Calculated properties

V2AlC MAX phase (11-20), d_slab = 7.2 Å by DFT (PBEsol) → mean NN distance 2.122 angstrom, slab thickness between the outermost nuclei 5.860 angstrom, shortest interatomic distance 1.911 angstrom